Calculated properties

| formula | space group | system | method | result |
|---|---|---|---|---|
| hexagonal C | P63/mmc | graphitic structure, in tension along [0001], other stresses relaxed | r²SCAN+rVV10 | minimum C–C distance at maximum stress among atoms that are neighbors in the unstrained crystal 1.42 Å; longest C–C bond length at peak stress (bonds as defined in the unstrained crystal) 1.42 Å |
| the (22-43) twin boundary in WC-type WC | - | - | r2SCAN | minimum C-C distance 1.42 Å; shortest C-W contact 2.07 Å; minimum W-W distance 2.53 Å |